Computed values

Calculations on Y8Ag2Zn (space group C2/m) with r²SCAN yield a plasma frequency ω_p of 1.70 eV, a root-mean-square Fermi velocity of 2.09 ×10⁵ m/s, a product of electrical resistivity ρ and carrier mean free path λ of 37.1 ×10⁻¹⁶ Ω m², a min. plasma freq. of 1.60 eV, a maximum plasma frequency of 1.83 eV and a resistivity × MFP along the best axis of 32.9 ×10⁻¹⁶ Ω m².